DFT results

hydrogen-terminated Si(001)-2×1 surface, neutral N atom on Si's site, periodic cell with a 2.36 nm² cross section by r2SCAN+rVV10 (remark: includes a rearrangement of the surface) → Hirshfeld charge of the N atom (in the top atomic layer) -0.22 e, Hirshfeld charge of the N atom (in the third atomic layer (between the dimer rows)) -0.32 e, Hirshfeld charge of the N atom (in the third atomic layer (under a dimer row)) -0.32 e, Hirshfeld charge of the N atom (in the fourth atomic layer (between the dimer rows)) -0.32 e, Hirshfeld charge of the N atom (in the fourth atomic layer (under a dimer row)) -0.32 e, Hirshfeld charge of the N atom (in the sixth atomic layer) -0.32 e